DFT results

Ga₂O₃ with an amorphous structure, O atom (bonded to 3 Ga; 2.85 Å from the defect) at an O vacancy (charge 0; the missing O was bonded to 3 Ga; nearest metals Ga at 1.5 Å, Ga at 1.6 Å, Ga at 2.1 Å, Ga at 3.2 Å and Ga at 3.4 Å) | DFT-r2SCAN (remark: such values missed their lab check; a learned potential made the glass) | C_Q (e²qQ/h) of ¹⁷O: 5.08 MHz | EFG asymmetry parameter η: 0.60
NiF₂ (110), reaction Ni* + 2 F* + HBr(g) → Ni vacancy + NiFBr(g) + HF(g) at a top Ni atom (originally bonded to 5 F), 1.20 nm² cell | rev-vdW-DF2//r2SCAN+rVV10 (remark: r2SCAN+rVV10 missed its lab check on which materials etch; its electronic state is in doubt) | ΔE_overall per atom removed: 3.37 eV
reactant complex (RC) for GaF₃ + (CH₃)₃CNH₂ → Ga((CH₃)₃CNH)F₂ + HF (protolysis, gas phase), singlet | ωB97X-D3(BJ) | molar entropy at 298 K and 1 bar referenced to the isolated reactants: -157.6 J/(mol K) | net Hirshfeld charge on the first reactant moiety: -0.39 e
reaction AlH(CH3)2* → Al(CH3)2* + H* on Al-terminated γ-TiAl(110) precovered with 17.5 F per nm², 1.37 nm² cell | optB88-vdW//rev-vdW-DF2 (remark: the same calculation in rev-vdW-DF2 missed its lab check on clean surfaces' barriers; the layer has a lower arrangement that the search missed; the barrier may be too high, as the path starts above the reactants' lowest state; the surface itself rearranges; the layer rearranges into a higher form than its reference, and a lower one may exist; the search may have missed a lower arrangement of the layer; may include a further rebuilding of the surface; it binds differently on the clean surface) | ETS(covered) − ETS(clean), both relative to the gas phase: 1.18 eV
theta-Al₂O₃, magnesium–hydrogen complex (Mg_Al–Hᵢ), charge -1, spin 1/2, on the Al site with 6 O at a mean 1.93 Å, about C1 symmetry, nucleus: Al with 4 O at 1.77 to 1.79 Å and 1 H at 1.99 Å, 1.99 Å from the atom with the most spin | PBEsol on HSE06 geometries (remark: this charge is never the stable one; the sign means little, as η is near 1) | aluminum-27 nuclear quadrupole coupling eQV_zz/h: 4.86 MHz
Ge(001) 2×1 surface without co-adsorbates, reaction NH* → N* + H* (decomposition of an adsorbed fragment; the group's H moves to a surface Ge atom that is bonded to its site) bridging neighbouring atoms of two dimers in one row (Ge and Ge), 2.56 nm² cell | r2SCAN+rVV10 (remark: this method missed its lab check on barriers; the surface rearranged as it relaxed) | activation energy: 2.32 eV | reverse activation energy: 1.34 eV
CH₂NH(ads) → CH₂N(ads) + H(ads) on Al/Cu-terminated η2-CuAl(001) in the b < c < a axis setting | optB88-vdW//rev-vdW-DF2 (remark: not checked against measurements) | reaction energy for separately adsorbed reactants and products: 0.51 eV
SiC in F4̄3m, #216, In_Si at the C core of the 90° Shockley partial dislocation, Burgers vector 1/6⟨112⟩, line along ⟨110⟩, glide plane (111), core structure: glide set, with the double-period reconstruction, one defect per 12.3 Å of line | DFT-r2SCAN (remark: this method missed its lab check in Si) | binding energy to the dislocation (positive = attractive) at a Fermi level 0.52 eV above the VBM: 1.19 eV | binding energy to the dislocation (positive = attractive) at a Fermi level 1.72 eV above the VBM: 1.19 eV
nitrogen incorporated in place of oxygen in an amorphous Ga-Zn-O network (Ga-to-Zn ratio of 5 to 1) | DD-PBE0 (remark: a learned potential made the glass; not checked against measurements, and a related check on crystals missed; the sites that gave a value needn't be typical) | std. dev. of ΔEr among sites (O vacancy filling, reactant ½N₂, charge state +2 to -1, Fermi level at the CB minimum): 0.74 eV
Ni substituting for Al at the Σ3 (111)[1-10] symmetric tilt grain boundary in CsCl-type RuAl, 6.49 solute atoms per nm² | LDA + Landauer transport (remark: the same calculation in r2SCAN missed its lab check on pure metals' clean boundaries; the functionals differ widely on the added resistance; the functionals differ on the solute's moment; may not be converged; its magnetic state is unsure) | excess specific resistance relative to the clean boundary: 0.25 fΩ m² | area-specific resistance: 1.74 fΩ m² | mean probability of electron backscattering at the interface: 70.7 % | area-normalised Landauer conductance, G/A: 0.4065 ×10¹⁵ S/m²
(101) surface of α-cristobalite SiO₂ with 4.9 Q³ silanols/nm², band of the O-H stretch of OH bonded to Ru (one mode per cell) at the reacting site after the step O-Ru(C5H5)* + H2O + H2O → O-Ru(OH)* + CpH + H2O (earlier: RuCp2 binds at O-H and loses Cp as CpH), 1.6 nm² cell | r2SCAN+rVV10 (remark: such values missed their lab check in r2SCAN+rVV10; the product may have lower forms) | harmonic wavenumber: 3818 cm⁻¹ | Morse-corrected vibrational frequency: 3629 cm⁻¹ | harmonic wavenumber after deuteration (H → D): 2780 cm⁻¹
GaN, cadmium–zinc complex (Cd_Ga–Zn_Ga), net spin 1 μB at charge -1 and 0 μB at charge -2, in a metastable form at charge -2 | HISS (remark: the pair isn't bound at some charges; such values missed their lab check) | vertical emission energy for recombination of a conduction band electron with the defect in charge state -1: 1.88 eV | vertical optical ionization energy, electron to the conduction band, initial charge state -2: 2.99 eV | Eem for hole capture at q = -2 (vertical, if radiative): 1.06 eV | vertical photoionisation energy for hole release from charge state -1: 2.18 eV
O-deficient orthorhombic Pca2_1 Hf₀.₅Zr₀.₅O₂ with uncompensated vacancies on 1.56% of the O sites, clamped to the polar phase's (111) plane at -2% biaxial strain, in its own lowest orientation, one quasi-random Hf16Zr16O63 cell | r2SCAN+rVV10 | effective coordination number of Hf: 6.8 | average first-shell bond length of Hf: 2.118 Å | effective coordination number of Zr: 6.6 | average first-shell bond length of Zr: 2.129 Å | effective coordination number of O: 3.4 | average first-shell bond length of O: 2.122 Å
luzonite Ga3AlAs4 in P-43m, Fe on Al's site, an ordered alloy | r2SCAN with HSE06 band edges (remark: this method missed its lab check) | most positive stable charge state: 0.00 e | lowest thermodynamically stable charge state: -1 e
interstitial hydrogen close to the interface of Al₂O₃ with the (0001) face of 4H-SiC, 0.4 Å into the amorphous Al2O3 from interface 2, the C face, (000-1), of 4H-SiC against Al2O3, bonded to 1 C at charge +1, bonded to 1 C at charge -1 | DFT-HSE06 (remark: one site in one model; a metastable level; the H stays a proton, with its electrons on the stack's own atoms; this method missed its lab check; includes rebonding) | mass-weighted structural difference between the equilibrium geometries in charge states +1 and 0: 13.8 amu^½ Å
Rh(chd)* → Rh(cyclo[CH₂CHCHCHCHCH])* + H* on Rh(100), chd: 1,3-cyclohexadiene | r2SCAN+rVV10//rev-vdW-DF2 (remark: this method puts whole depositions too far uphill; a bond is so stretched that an adsorbate may be little more than its pieces) | reaction energy for separately adsorbed reactants and products: -0.71 eV